First-principles data

wet-etch step in which aqueous HF2⁻ breaks the Ge-O bond of the SiGe oxide model Ge(OH)F2-OSiH3, with 3 extra explicit water molecules and 1 M etchant, via an associative route
functional: LC-ωPBE-D3(BJ)/SMD//B3LYP-D4
remark: this method missed its lab check
G_rel of the reactant complex (RC) at 25 °C, with the infinitely separated reactants set to zero: 21.7 kJ mol⁻¹
relative Gibbs energy of intermediate 1 (adduct, 25 °C, separated reactants = 0): -25.4 kJ mol⁻¹
G_rel of the second TS (H transfer and Ge–F bond formation, 25 °C, zero at the isolated reactants): -1.7 kJ mol⁻¹
Gibbs free energy change from the separated reactants to the second intermediate, an adduct, at 25 °C: -29.0 kJ mol⁻¹
ΔG(INT3, adduct) vs. separated reactants at 25 °C: -37.4 kJ mol⁻¹
free energy of the Ge–O bond-breaking transition state TS4 relative to the isolated reactants at 25 °C: -7.3 kJ mol⁻¹

Ta-O bond-breaking step in wet etching of Ta2O5 (modeled by the TaO(OH)2-OTaO(OH)2 cluster) by liquid water, hydrolytic cleavage in neat water with 6 additional explicit waters
functional: PBE0-D3(BJ)/SMD//B3LYP-D4
remark: this method missed its lab check; includes the metal's uptake of water; the metal may hold too few waters; forms with a further bridge, which can be much lower, were left out
G_rel of the reactant complex (RC) at 25 °C, with the infinitely separated reactants set to zero: -90.7 kJ mol⁻¹
free energy barrier to Ta–O bond breaking measured from the isolated reactants at 25 °C: -28.1 kJ mol⁻¹
Gibbs free energy of the product complex relative to the separated reactants at 25 °C: -53.3 kJ mol⁻¹

acid attack by aqueous H3O⁺ on the silicon nitride model cluster SiF3-NHSiH3 with hydrolysis of its Si–N bond, with 4 extra explicit water molecules and 1 M etchant, via an associative route
functional: PBE0-D3(BJ)/SMD//B3LYP-D4
remark: this method missed its lab check; probably too high, as the hydronium must stay beside the bond
G_rel of the reactant complex (RC) at 25 °C, with the infinitely separated reactants set to zero: 23.8 kJ mol⁻¹
ΔG‡(TS1) vs. separated reactants (Si–O formation, 25 °C): 41.2 kJ mol⁻¹
relative Gibbs energy of intermediate 1 (adduct, 25 °C, separated reactants = 0): 34.5 kJ mol⁻¹
free energy of the second transition state (2 hydrogen transfers) with respect to the isolated reactants at 25 °C: 30.6 kJ mol⁻¹
Gibbs free energy change from the separated reactants to the second intermediate, an adduct, at 25 °C: -3.2 kJ mol⁻¹
Gibbs free energy of the product complex relative to the separated reactants at 25 °C: -36.9 kJ mol⁻¹

the aqueous cleavage of the Si-O bond of Si(OH)3-OTi(OH)3 (a cluster model of a silicate of Ti) by HF2⁻, 3 further explicit waters, etchant at 1 mol/L, associative path
functional: ωB97M-V/SMD//B3LYP-D4
remark: this method missed its lab check; includes the metal's uptake of water; the metal may hold too few waters; forms with a further bridge, which can be much lower, were left out
G_rel of the reactant complex (RC) at 25 °C, with the infinitely separated reactants set to zero: -12.5 kJ mol⁻¹
ΔG‡(TS1) vs. separated reactants (Si–F formation, 25 °C): 22.2 kJ mol⁻¹
free energy ΔG of the reaction intermediate referenced to infinitely separated reactants (adduct, 25 °C): -3.1 kJ mol⁻¹
relative free energy of TS2 at 25 °C (Si-O cleavage, separated reactants taken as zero): 17.0 kJ mol⁻¹
Gibbs free energy of the product complex relative to the separated reactants at 25 °C: -2.5 kJ mol⁻¹

Y-O bond-breaking step in wet etching of Y2O3 (modeled by the Y(OH)2(H2O)-OY(OH)2(H2O) cluster) by liquid water, hydrolytic cleavage in neat water with 3 additional explicit waters
functional: ωB97M-V/SMD//B3LYP-D4
remark: this method missed its lab check; includes the metal's uptake of water; the metal may hold too few waters; forms with a further bridge, which can be much lower, were left out
G_rel of the reactant complex (RC) at 25 °C, with the infinitely separated reactants set to zero: -73.3 kJ mol⁻¹
free energy barrier to Y–O bond breaking measured from the isolated reactants at 25 °C: -36.6 kJ mol⁻¹
Gibbs free energy of the product complex relative to the separated reactants at 25 °C: -45.7 kJ mol⁻¹

Si-C bond scission of SiF3-CH2OH by water in aqueous solution (cluster model of an as-made or plasma-exposed low-k film), extra explicit H2O: 3, medium: pure water, mechanism: associative
functional: r2SCAN-D4/SMD//B3LYP-D4
remark: this method missed its lab check
G_rel of the reactant complex (RC) at 25 °C, with the infinitely separated reactants set to zero: 12.1 kJ mol⁻¹
G(TS1) − G(separated reactants) for Si–O bond formation with H transfer at 25 °C: 45.9 kJ mol⁻¹
free energy ΔG of the reaction intermediate referenced to infinitely separated reactants (adduct, 25 °C): -2.7 kJ mol⁻¹
Gibbs energy of the second transition state relative to the separated reactants, Si–O forms, Si–C breaks and H transfer, 25 °C: 108.9 kJ mol⁻¹
Gibbs free energy of the product complex relative to the separated reactants at 25 °C: -106.1 kJ mol⁻¹

solution-phase Si-Si bond oxidation of Si(SiH3)(OH)2-SiH3 (Si cluster model, oxidizer: H2O2, solvent: water), 1 M etchant, +2 explicit H2O, multi-step oxidation
functional: r2SCAN-D4/SMD//B3LYP-D4
remark: this method missed its lab check
G_rel of the reactant complex (RC) at 25 °C, with the infinitely separated reactants set to zero: 12.5 kJ mol⁻¹
relative Gibbs energy of intermediate 1 (adduct, 25 °C, separated reactants = 0): 63.8 kJ mol⁻¹
Gibbs free energy change from the separated reactants to the second intermediate, an adduct, at 25 °C: 37.3 kJ mol⁻¹
ΔG of TS3 relative to separated reactants (Si–O formation, Si–Si and O–O scission, H transfer, 25 °C): 40.1 kJ mol⁻¹
Gibbs free energy of the product complex relative to the separated reactants at 25 °C: -525.3 kJ mol⁻¹

Si-N cleavage reaction in silicon nitride wet etching by aqueous OH⁻ (model cluster SiF3-NHSi(NH2)3), with 3 extra explicit water molecules and 1 M etchant, via an associative route
functional: r2SCAN-D4/SMD//B3LYP-D4
remark: this method missed its lab check
G_rel of the reactant complex (RC) at 25 °C, with the infinitely separated reactants set to zero: 15.4 kJ mol⁻¹
G(TS1) − G(separated reactants) for Si–O bond formation with H transfer at 25 °C: 28.7 kJ mol⁻¹
relative Gibbs energy of intermediate 1 (adduct, 25 °C, separated reactants = 0): -65.0 kJ mol⁻¹
ΔG of TS2 vs. separated reactants (H transfer, 25 °C): -16.0 kJ mol⁻¹
Gibbs free energy change from the separated reactants to the second intermediate, an adduct, at 25 °C: -23.4 kJ mol⁻¹
ΔG(INT3, adduct) vs. separated reactants at 25 °C: -34.2 kJ mol⁻¹

cleavage of the Sc-O bond in Sc(OH)2(H2O)-OSi(OH)3 (a model cluster for Sc silicate) by aqueous HCl, pathway with the new ligand coordinating to the metal first, 3 additional explicit waters, preformed etchant complex at 1 mol/L
functional: r2SCAN-D4/SMD//B3LYP-D4
remark: this method missed its lab check; includes the metal's uptake of water; the metal may hold too few waters; forms with a further bridge, which can be much lower, were left out
G_rel of the reactant complex (RC) at 25 °C, with the infinitely separated reactants set to zero: -94.3 kJ mol⁻¹
ΔG‡(TS1) vs. separated reactants (Sc–Cl formation, 25 °C): -67.4 kJ mol⁻¹
G_rel of the 1st intermediate (intact bond, new metal-bound group other than H2O, T = 25 °C, referenced to separated reactants): -86.2 kJ mol⁻¹
free energy of the second transition state (2 hydrogen transfers) with respect to the isolated reactants at 25 °C: -61.4 kJ mol⁻¹
Gibbs free energy of the second intermediate (bond intact, new non-water ligand on the metal) relative to the separated reactants at 25 °C: -64.5 kJ mol⁻¹
ΔG(separated reactants → Sc-O cleavage TS3) at 25 °C: -43.4 kJ mol⁻¹

combined attack of H3PO4(aq) and H3O⁺(aq) that cleaves the Si–N bond in silicon nitride modeled as the cluster Si(NHSiH3)(OH)2-NHSiH3, associative reaction path, 1 M etchant as a preformed complex, 3 added explicit waters
functional: r2SCAN-D4/SMD//B3LYP-D4
remark: this method missed its lab check
G_rel of the reactant complex (RC) at 25 °C, with the infinitely separated reactants set to zero: 20.3 kJ mol⁻¹
ΔG‡(TS1) vs. separated reactants (Si–O formation, 25 °C): 28.8 kJ mol⁻¹
relative Gibbs energy of intermediate 1 (adduct, 25 °C, separated reactants = 0): -2.5 kJ mol⁻¹
Gibbs free energy change from the separated reactants to the second intermediate, an adduct, at 25 °C: 1.9 kJ mol⁻¹
relative free energy of TS2 at 25 °C (Si-N cleavage, separated reactants taken as zero): 10.5 kJ mol⁻¹
Gibbs free energy of the product complex relative to the separated reactants at 25 °C: -46.4 kJ mol⁻¹

the aqueous cleavage of the Si-O bond of Si(OSiH3)(OH)2-OH (a cluster model of SiO2) by HF2⁻ with NH4⁺, 3 further explicit waters, etchant at 1 mol/L, its parts already together, associative path
functional: r2SCAN-D4/SMD//B3LYP-D4
remark: this method missed its lab check
G_rel of the reactant complex (RC) at 25 °C, with the infinitely separated reactants set to zero: 5.9 kJ mol⁻¹
G(TS1) − G(separated reactants) for Si–F bond formation with H transfer at 25 °C: 37.9 kJ mol⁻¹
relative Gibbs energy of intermediate 1 (adduct, 25 °C, separated reactants = 0): 24.5 kJ mol⁻¹
Gibbs free energy change from the separated reactants to the second intermediate, an adduct, at 25 °C: 16.7 kJ mol⁻¹
ΔG(INT3, adduct) vs. separated reactants at 25 °C: 21.1 kJ mol⁻¹
ΔG(separated reactants → Si-O cleavage TS3) at 25 °C: 24.3 kJ mol⁻¹

Si-C bond scission of SiF3-CH2NH2 by water in aqueous solution (cluster model of an as-made or plasma-exposed low-k film), extra explicit H2O: 3, medium: pure water, mechanism: associative
functional: PBE0-D3(BJ)/SMD//B3LYP-D4
remark: this method missed its lab check
G_rel of the reactant complex (RC) at 25 °C, with the infinitely separated reactants set to zero: 15.9 kJ mol⁻¹
G(TS1) − G(separated reactants) for Si–O bond formation with H transfer at 25 °C: 25.9 kJ mol⁻¹
relative Gibbs energy of intermediate 1 (adduct, 25 °C, separated reactants = 0): -55.1 kJ mol⁻¹
Gibbs energy at 25 °C of the second transition state, where the silicon–oxygen bond forms, referenced to infinitely separated reactants: -13.3 kJ mol⁻¹
Gibbs free energy change from the separated reactants to the second intermediate, an adduct, at 25 °C: -13.5 kJ mol⁻¹
ΔG_TS3 (relative to separated reactants, Si-C breaking, H transfer, T = 25 °C): 80.1 kJ mol⁻¹